1. rhombohedral Ge3Hf2Nb2 (R-3m, No. 166): r²SCAN density of states within about 0.2 eV of the Fermi energy 0.326 states/eV per atom
2. TiNi6Pb (P4/mmm): HSE density of states within about 0.2 eV of the Fermi energy 0.181 states/eV per atom, Hill-averaged shear modulus G_H 85.09 GPa, E_VRH 220.8 GPa, C11 273.6 GPa, C12 136.5 GPa, C13 138.8 GPa
3. trigonal Cl6CuRb2V (P-3m1, No. 164): PBEsol+SOC density of states within about 0.2 eV of the Fermi energy 0.650 states/eV per atom, maximum local spin moment 1.947 Bohr magnetons, maximum magnitude of the site-projected orbital moment 0.065 Bohr magnetons
4. monoclinic CCr2Sc2Si2 (C2/m, No. 12), 16 GPa: LAK density of states within about 0.2 eV of the Fermi energy 0.291 states/eV per atom
5. cubic BPt6Y2 (Fm-3m, No. 225): WC density of states within about 0.2 eV of the Fermi energy 0.638 states/eV per atom
6. Ti2CrRuN4 (P3m1), on the lattice of Mo2CrRuN4: rMS-RPBEl density of states within about 0.2 eV of the Fermi energy 0.634 states/eV per atom
7. tetragonal AgP2U (I4/mmm, No. 139): HISS density of states within about 0.2 eV of the Fermi energy 0.258 states/eV per atom, spin polarisation of the electronic states near the Fermi level 57.39 %, maximum local spin moment 1.937 Bohr magnetons
8. tetragonal CdNi3 (I4/mmm, No. 139): SCAN density of states within about 0.2 eV of the Fermi energy 0.879 states/eV per atom, Fermi velocity averaged over the Fermi surface 2.736 10⁵ m/s, spin polarisation of the electronic states near the Fermi level -65.25 %, maximum local spin moment 0.730 Bohr magnetons
9. PdZn (Pmmn): SCAN+rVV10 density of states within about 0.2 eV of the Fermi energy 0.301 states/eV per atom, Fermi velocity averaged over the Fermi surface 8.829 10⁵ m/s
10. tetragonal AgPd5Se (P4/mmm, No. 123): r²SCAN density of states within about 0.2 eV of the Fermi energy 0.448 states/eV per atom
11. GeSe3 (P21/m): rev-vdW-DF2 density of states within about 0.2 eV of the Fermi energy 0.053 states/eV per atom
12. monoclinic Ni7Ta2 (C2/m, No. 12): r²SCAN density of states within about 0.2 eV of the Fermi energy 0.665 states/eV per atom
13. Mn2IrCo2PdGa2 (P-4m2): TASK density of states within about 0.2 eV of the Fermi energy 0.426 states/eV per atom, spin polarisation of the electronic states near the Fermi level -22.88 %, maximum local spin moment 3.817 Bohr magnetons
14. tetragonal CaCuRuSi2 (I-4m2, No. 119), -1.5% biaxial strain parallel to (001), zero out-of-plane strain: WC+SOC density of states within about 0.2 eV of the Fermi energy 0.540 states/eV per atom
15. rhombohedral KO3Ru (R-3, No. 148), (0001) in-plane biaxial strain of +4.5%: OFR2 (remark: doubtful: the average over energy may be far from the value at the Fermi level itself, and can even change the other way) density of states within about 0.2 eV of the Fermi energy 0.559 states/eV per atom
16. hexagonal PdS (P63/mmc, No. 194): DFT-LDA density of states within about 0.2 eV of the Fermi energy 0.445 states/eV per atom, Fermi velocity averaged over the Fermi surface 4.153 10⁵ m/s, Hill-averaged shear modulus G_H 9.30 GPa, E_VRH 27.37 GPa, C11 170.4 GPa, C12 165.8 GPa
17. orthorhombic CoGeNi2Si4 (Pmm2, No. 25): OFR2 (remark: doubtful: the average over energy may be far from the value at the Fermi level itself, and can even change the other way) density of states within about 0.2 eV of the Fermi energy 0.427 states/eV per atom
18. rhombohedral C3Ti2V2 (R3m, No. 160), (0001) in-plane biaxial strain of -2%: LAK density of states within about 0.2 eV of the Fermi energy 0.388 states/eV per atom
19. tetragonal GePbPd5 (P4/mmm, No. 123): PBEsol+SOC density of states within about 0.2 eV of the Fermi energy 0.143 states/eV per atom
20. monoclinic AgHf2SbTi4 (Pm, No. 6): GGA-PBEsol density of states within about 0.2 eV of the Fermi energy 0.864 states/eV per atom
21. trigonal As3In4N (P3m1, No. 156), uniaxial strain ∥ [0001]: +3%: r²SCAN density of states within about 0.2 eV of the Fermi energy 0.098 states/eV per atom, energy difference ΔE with respect to the unstrained lattice 7.612 meV per atom, uniaxial normal stress (compression negative) 3.206 GPa
22. orthorhombic La3Li2Sn2 (Immm, No. 71): AM05 density of states within about 0.2 eV of the Fermi energy 1.020 states/eV per atom
23. cubic NbPt7 (Fm-3m, No. 225): OFR2 density of states within about 0.2 eV of the Fermi energy 0.926 states/eV per atom
24. bcc Sn (Im-3m, No. 229), 1.5 GPa: DFT-LDA density of states within about 0.2 eV of the Fermi energy 0.577 states/eV per atom, Fermi velocity averaged over the Fermi surface 14.71 10⁵ m/s
25. Pt2AgCu2 (I4mm), on the lattice of Co2AgCu2: SCAN+rVV10 density of states within about 0.2 eV of the Fermi energy 0.623 states/eV per atom
26. rhombohedral Cd3Se2Sn2Te3 (R-3m, No. 166): GGA-PBEsol density of states within about 0.2 eV of the Fermi energy 0.214 states/eV per atom
27. hexagonal Ni5Zn (P-62m, No. 189), in the MgNi5 lattice: GGA-PBEsol density of states within about 0.2 eV of the Fermi energy 1.563 states/eV per atom, spin polarisation of the electronic states near the Fermi level -68.62 %, maximum local spin moment 0.435 Bohr magnetons, magneto-crystalline anisotropy energy per atom (positive values indicate an easy axis) 0.046 meV per atom, MCA energy density (+ easy axis, − easy plane) 0.652 MJ/m³, orbital moment m_orb of the most strongly magnetic element 0.038 Bohr magnetons
28. CrMn8 (I4/mmm), on the lattice of CrNi8: GGA-PBEsol density of states within about 0.2 eV of the Fermi energy 1.334 states/eV per atom
29. trigonal Al3AsN2P2 (P3m1, No. 156): GGA-PBEsol density of states within about 0.2 eV of the Fermi energy 0.296 states/eV per atom
30. Ti4AlCN2 (P-6m2): GGA-PBEsol density of states within about 0.2 eV of the Fermi energy 0.418 states/eV per atom
31. trigonal CoPt2Si3Ti3 (P3m1, No. 156), (0001) in-plane biaxial strain of -2%: revTPSS density of states within about 0.2 eV of the Fermi energy 0.507 states/eV per atom
32. cubic IrV7 (Im-3m, No. 229): DFT-LDA density of states within about 0.2 eV of the Fermi energy 1.192 states/eV per atom, Hill-averaged shear modulus G_H 58.95 GPa, E_VRH 163.4 GPa, C11 379.6 GPa, C12 168.2 GPa, C44 39.03 GPa